compound & space group & system & method & ε$_{zz}$ (z normal to the (0001) plane) [%] \\
\hline
α-Ga2O3 & R-3c & -1.5% biaxial strain in the (0001) plane & PBEsol & 1.234 \\
rhombohedral Co$_2$Cu$_2$Ni & R3m, No. 160 & -1.5% biaxial strain in the (0001) plane & PBEsol & 0.923 \\
TiReS3Se & P3m1, trigonal & biaxial ε_∥ = -2%, (0001) plane & PBE+D3(BJ) & 0.568 \\
rhombohedral vanadium sesquioxide & - & -0.75% biaxial strain in the (0001) plane & PBEsol & 0.710 \\
hexagonal Al$_2$SSe & P$\bar{6}$m2, No. 187 & +4.5% biaxial strain in the (0001) plane & PBE+D3(BJ) & -2.559 \\
rhombohedral Ge$_3$N$_8$Si$_3$ & R3, No. 146 & +0.8% biaxial strain in the (0001) plane & LDA & -0.407 \\
rhombohedral MoN$_5$Ti$_4$ & R$\bar{3}$m, No. 166 & -1% biaxial strain in the (0001) plane & PBE & 0.807 \\
rhombohedral Mn$_2$NiO$_6$Sn & R3, No. 146 & +3% biaxial strain in the (0001) plane & PBE & -2.981 \\
hexagonal LiNbS$_2$ & P$\bar{6}$m2, No. 187 & -0.5% biaxial strain in the (0001) plane & PBEsol & 0.293 \\
rhombohedral GaIn$_3$O$_6$ & R3, No. 146 & -2% biaxial strain in the (0001) plane & PBEsol & 2.066 \\
SnSi7C4Ge4 & P3m1 & +0.8% biaxial strain in the (0001) plane & PBEsol & -0.368 \\
CsPbCl3 & R3m & -0.5% biaxial strain in the (0001) plane & PBEsol & 0.789 \\